{"formula": "K2TeBr3Cl3", "sg": "Cm", "xc": "PBEsol+D3(BJ)", "orientationally averaged effective hole mass (harmonic average) [mₑ]": 0.886}